Calculated properties

| formula | system | method | remark | thermodynamic charge-state transition energy (+3/+1) measured from the valence band top of amorphous InGaZnO$_4$ [eV] | thermodynamic charge-state transition energy (+1/-1) measured from the valence band top of amorphous InGaZnO$_4$ [eV] |
|---|---|---|---|---|---|
| missing O atom with N added, near the boundary of amorphous SiO$_2$ on amorphous InGaZnO$_4$ | distance from interface 1 into the amorphous SiO$_2$: 0.3 Å | TASK | one site in one model; includes a wider rearrangement of the stack; the same calculation in HSE06 missed its lab check | 1.04 | 0.96 |